Computed values

InGaZnO4 glass, Se_In defect, mean over sites by HSE06 hybrid DFT (remark: this method missed its lab check; a learned potential made the glass; only 3 of 6 sites gave a value; often inside a band) → +2 → +3 charge transition level above the valence band top, atoms fixed in the relaxed structure of charge state +2 -0.66 eV, E_CBM − ε_vert(+2→+3) 3.29 eV, +1 → +2 charge transition level above the valence band top, atoms fixed in the relaxed structure of charge state +1 -0.34 eV, E_CBM − ε_vert(+1→+2) 3.03 eV
Si3N4 glass, Fe_Si defect, mean over sites, Fermi level at the valence band's top, against bcc Fe and Si by r2SCAN meta-GGA (remark: the same calculation in HSE06 failed its lab check in oxides; a learned potential made the glass) → formation energy of the defect with charge +1 4.08 eV, formation energy of the defect with charge 0 3.92 eV, formation energy of the defect with charge -1 4.36 eV, formation energy of the defect with charge -2 6.47 eV, formation energy of the defect with charge -3 9.52 eV
amorphous Zn42Ga30Sn28 oxide by r2SCAN+rVV10 (remark: a learned potential made the glass) → harmonic vibrational heat capacity per unit mass at 100 K 0.196 J/(g K), harmonic vibrational heat capacity per unit mass at 150 K 0.286 J/(g K), harmonic vibrational heat capacity per unit mass at 200 K 0.356 J/(g K), harmonic vibrational heat capacity per unit mass at 250 K 0.407 J/(g K), harmonic vibrational heat capacity per unit mass at 300 K 0.445 J/(g K), harmonic vibrational heat capacity per unit mass at 400 K 0.493 J/(g K)
amorphous W54Ta38Ir8 by r2SCAN meta-GGA (remark: a learned potential made the glass; some cells are partly ordered; this method failed its lab check) → thermal conductivity at 300 K 5.63 W/m-K, κ_e at 300 K 5.03 W/m-K, vibrational thermal conductivity at 300 K 0.60 W/m-K
Al2MgO4 glass, Si_Al defect, mean over sites by HSE06 hybrid DFT (remark: this method failed its lab check; a learned potential made the glass) → (+/-) defect level above the top of the valence band 4.63 eV, (+/-) defect level below the bottom of the conduction band 0.55 eV
Si2N2O glass, Al_Si defect by HSE06 hybrid DFT (remark: this method missed its lab check in oxides; a learned potential made the glass; only 2 of 6 sites gave a value) → 1σ site-to-site variation in the vertical trap level above E_V, charge state change 0 to -1 0.51 eV
amorphous Zn63Sn22In15 oxide by r2SCAN+rVV10 (remark: a learned potential made the glass; this method failed its lab check; its conductivities tend to be low) → thermal conductivity at 100 K from Allen-Feldman theory 0.467 W/m-K, thermal conductivity at 150 K from Allen-Feldman theory 0.606 W/m-K, thermal conductivity at 200 K from Allen-Feldman theory 0.701 W/m-K, thermal conductivity at 250 K from Allen-Feldman theory 0.765 W/m-K, thermal conductivity at 400 K from Allen-Feldman theory 0.861 W/m-K, thermal conductivity at 500 K from Allen-Feldman theory 0.889 W/m-K
Se-Ge-Ga glass (18 at.% Ge and 14 at.% Ga, balance Se) by r2SCAN+rVV10 (remark: a learned potential made the glass) → mass density (ρ) 4.28 g/cm3
lanthanum aluminum zirconium oxide glass (Al/(La+Al+Zr) = 0.2, Zr/(La+Al+Zr) = 0.06) by r2SCAN+rVV10 (remark: a learned potential made the glass) → mass density (ρ) 5.82 g/cm3
S-Ge-Sn glass (35 at.% Ge and 12 at.% Sn, balance S) by r2SCAN+rVV10 (remark: a learned potential made the glass) → mean Born charge of Ge 2.23 e, mean Born charge of S -2.14 e, mean Born charge of Sn 3.04 e
amorphous Hf50Ba24Si18La8 oxynitride with 42% N by r2SCAN+rVV10 (remark: a learned potential made the glass) → amorphous limit of thermal conductivity (Cahill–Pohl) at 300 K 0.73 W/m-K, Cahill-Pohl lower limit to the thermal conductivity at high T 0.79 W/m-K, longitudinal speed of sound 4.30 km/s, shear wave speed 2.24 km/s
Sb-Se-As glass (35 at.% Se and 5 at.% As, balance Sb) by r2SCAN+rVV10 (remark: a learned potential made the glass) → mass density (ρ) 5.72 g/cm3
As-Se-Sb glass (39 at.% Se and 18 at.% Sb, balance As) by r2SCAN+rVV10 (remark: a learned potential made the glass) → harmonic vibrational heat capacity per unit mass at 100 K 0.211 J/(g K), harmonic vibrational heat capacity per unit mass at 150 K 0.249 J/(g K), harmonic vibrational heat capacity per unit mass at 200 K 0.267 J/(g K), harmonic vibrational heat capacity per unit mass at 250 K 0.276 J/(g K), harmonic vibrational heat capacity per unit mass at 300 K 0.281 J/(g K), harmonic vibrational heat capacity per unit mass at 400 K 0.286 J/(g K)
amorphous Zr60Y40 oxide by r2SCAN+rVV10 (remark: a learned potential made the glass) → mass density (ρ) 5.392 g/cm3, Young's modulus E 128.245 GPa, avg. CN of cations 6.495, bond length averaged over all bonds 2.203 Å, energy of formation -3.746 eV/atom
titanium tantalum niobium oxide glass (Ta/(Ti+Ta+Nb) = 0.33, Nb/(Ti+Ta+Nb) = 0.3) by r2SCAN+rVV10 (remark: a learned potential made the glass) → mean Born charge of Nb 6.24 e, mean Born charge of O -2.56 e, mean Born charge of Ta 6.51 e, mean Born charge of Ti 5.20 e
amorphous Al55Si45 oxynitride with 29% N by r2SCAN+rVV10 (remark: a learned potential made the glass; this method failed its lab check; its conductivities tend to be low) → κ_AF at 300 K 1.27 W/m-K, heat diffusivity at 300 K 0.582 mm²/s